r2SCAN meta-GGA gives an excess chlorine atom in a-Ti35Si22N43 (in one cell, at the highest saddle of the easiest endless path, with nearby atoms Ti 2.37, Ti 2.38, N 2.42, N 2.42, Ti 2.44, N 2.49, Ti 2.55 Å away, without zero-point energy) (remark: not checked against measurements; a most stable site has a host atom moved to another place, and a lower one may have been missed; for H in metallic glasses such barriers are mostly above the measured ones; a learned potential made the glass) an activation energy of diffusion of 3.71 eV.
rev-vdW-DF2 on r²SCAN+rVV10 geometries gives lone W atom on a substrate-free pristine 1H-MoS2 single layer (remark: not checked against measurements; assumes that the spin changes freely; a lower state that displaces an atom of the sheet isn't counted) a barrier to pass through the sheet from its deepest site of 2.98 eV.
r²SCAN ΔSCF on r²SCAN+rVV10 geometries predicts that a Ta atom (bonded to 5 Cl, and to N of the surface) of intact adsorbed TaCl5 on a-Si3N4 surface at coverages of 4.3 nm⁻² for NH2 and 4.3 nm⁻² for NH (surface coverage 0.86 nm⁻²) (remark: its lab check passed, but had no case like this; one small patch, and a learned potential made the glass; the surface is metastable, as it has a lower form; its calibration, in a metal, may not carry over; a bond of the surface opens; less sure, as electrons probably drifted into a level that the hole pulls down; less sure for a transition metal in a compound) has a core-level Ta 4f7/2 binding energy (from the vacuum level of the adsorbate-free surface, calibrated to one measured line) of 30.39 eV.
HSE06 on r²SCAN geometries predicts that a Zn atom (bonded to 4 O; to 5 O without the defect; 3.00 Å from the defect) at an O vacancy holding one H (charge -1; as H on metal; the missing O was bonded to 1 In, 1 Ga and 1 Zn; nearest metals Ga at 1.8 Å, Zn at 2.0 Å, In at 2.5 Å, Zn at 3.0 Å and Zn at 3.3 Å) in non-crystalline In–Ga–Zn oxide with [In]:[Ga]:[Zn] = 2:1:2 (remark: such values missed their lab check; a learned potential made the glass; it may ionize in a larger cell; metals trap two of the electrons, and in HSE06 such forms are almost never as stable as charge +1; includes a lasting rearrangement of the glass; the sign means little, as η is near 1) has a quadrupole coupling C_Q of ⁶⁷Zn of -30.7 MHz.
HSE06 (partly with r²SCAN force constants) + T-matrix and Boltzmann transport gives beryllium replacing aluminum in wurtzite aluminium nitride (charge state -1, free-carrier scattering neglected, defect concentration 1 × 10²⁰ cm⁻³, directionally averaged) (remark: the same calculation in r2SCAN missed its lab check on dopants that give free carriers; the defect's scattering is probably a little low) a lattice thermal conductivity at 300 K (with only the defect's force-constant change) of 251 W/(m K).
LAK + Landauer transport predicts that the C54 TiSi2(001) / one sheet of graphene / bcc Mo(110) junction (listed from the bottom up, matched at 7:28:21 surface cells, strained by up to 2.9%, each crystal's close-packed rows turned from the last one's by 7° then 4°, with a the shortest axis and c the longest, taking the sheet's zigzag rows) (remark: the same calculation in r2SCAN missed its lab check on sharp joins of pure metals; an idealized interface) has a specific resistance of 5.06 fΩ m², a mean electron reflection probability (incident from the lower TiSi2) of 70.3 %, a mean electron reflection probability (incident from the upper Mo) of 86.6 % and a Landauer conductance per area of 0.1552 ×10¹⁵ S/m².
ωB97M-V//ωB97X-D3(BJ) predicts that cleavage of free ReH3⁺ into ReH2 and H with the charge retained on the H fragment (remark: not checked against measurements; a ground state's spin is unsure) has a dissociation energy at 0 K of 8.41 eV.
r2SCAN meta-GGA gives a Zn atom (bonded to 4 O; to 5 O without the defect; 2.59 Å from the defect) at an O vacancy (charge +2; the missing O was bonded to 2 In and 2 Zn; nearest metals Zn at 2.0 Å, In at 2.2 Å, In at 2.5 Å, Zn at 2.6 Å and Ga at 3.1 Å) in amorphous InGaZnO4 (remark: such values missed their lab check; a learned potential made the glass; includes a lasting rearrangement of the glass) a quadrupole coupling C_Q of ⁶⁷Zn of -15.1 MHz and a field-gradient asymmetry η of 0.81.
r²SCAN on HSE06 geometries predicts that the nitrogen interstitial in 4H-carborundum [P6_3mc] (4H polytype, charge +2, spin 1/2, about Cs symmetry, nucleus: Si with 4 C at 1.84 to 1.90 Å, 2.65 Å from the atom with the most spin) has a net spin on the atom (in its Voronoi cell) of 0.057 electrons.
binary-encounter-Bethe (BEB) theory on Hartree-Fock orbitals with an ωB97M-V threshold gives gaseous YS (name: yttrium monosulfide) (remark: not checked against measurements; Hartree-Fock's electronic state may differ from DFT's) a total electron-impact ionization cross section at 8 eV of 0.707 Å², a total electron-impact ionization cross section at 10 eV of 2.27 Å², a total electron-impact ionization cross section at 12 eV of 4.20 Å², a total electron-impact ionization cross section at 15 eV of 6.44 Å², a total electron-impact ionization cross section at 20 eV of 8.73 Å² and a total electron-impact ionization cross section at 30 eV of 10.7 Å².
rev-vdW-DF2 predicts that the reaction MoOCl4* + SiH3* → MoOCl3* + SiH3Cl* on Si-terminated Mo5Si3(110) (remark: this method puts whole depositions too far uphill; a bond is so stretched that an adsorbate may be little more than its pieces) has a reaction energy (each species adsorbed separately) of -0.33 eV.
RPBE ΔSCF on r²SCAN+rVV10 geometries gives a Pt atom (bonded to 4 O) of gaseous bis(acetylacetonato)platinum (Pt(acac)2) (free molecule) (remark: its lab check passed, but lacked some of these elements; less sure for a transition metal in a compound) a core-level Pt 4f7/2 binding-energy shift (relative to Pt bonded to 8 C in gaseous Pt(MeCp)Me3) of -0.72 eV.
RPBE//rev-vdW-DF2 predicts that SiH4* + Cl* → SiH3* + HCl* on Si-terminated tetragonal WSi2(112) (remark: not checked against measurements) has a reaction energy (each species adsorbed separately) of 0.65 eV.
transition-state theory on optB88-vdW//r²SCAN+rVV10 predicts that the reaction [C4H9O3P]H* + Ru(EtCp)(dmpd) → [C4H9O3P]Ru(EtCp)* + Hdmpd (Ru(EtCp)(dmpd) = (2,4-dimethylpentadienyl)(ethylcyclopentadienyl)ruthenium) at a full inhibitor layer of butylphosphonic acid (bound by BuPO3H2 + OH* → PC4H10O3* + H2O; 0.7 per nm²) on methylated amorphous SiO2 with 2.8 × 10¹⁴ Si-CH3/cm² and 1.4 × 10¹⁴ OH/cm² (SiOCH model) (10 Pa gas pressure, 1.45 nm² cell) (remark: not checked against measurements; from a constrained structure, not a true saddle; one patch of a glass that a learned potential made; the slab may have a lower form; the top may be a constrained point on the way into the layer; with estimated vibrations) has a log10 of the net rate per site in s⁻¹, ignoring competing reactions (150 °C) of -8.8, a log10 of the net rate per site in s⁻¹, ignoring competing reactions (250 °C) of -7.4 and a log10 of the net rate per site in s⁻¹, ignoring competing reactions (350 °C) of -6.4.
r2SCAN meta-GGA predicts that the asymmetric 54.0° grain boundary (-2 -11 8)/(-4 -1 2) (Σ63) in fcc Cu (remark: not checked against measurements) has a grain boundary energy of 0.97 J/m².
PBEsol on HSE06 geometries gives a silicon self-interstitial in elemental silicon-I (charge -1, spin 1/2, about C2v symmetry, nucleus: Si with 4 Si at 2.29 to 2.46 Å, part of the defect and with the most spin, mean of 2 alike) (remark: probably depends on the cell's size; sensitive to the k-mesh) a net spin on the atom (in its Voronoi cell) of 0.097 electrons.